- BeSiO₃ (space group Aem2), gap: G0W0, wavelength: 160, thickness: 500: an independent-particle absorption spectrum (r2SCAN, shifted to G0W0's gap) calculated height of the onset of absorption above the band gap 1.31 eV, refractive index at 160 nm 1.63, birefringence at 160 nm 0.009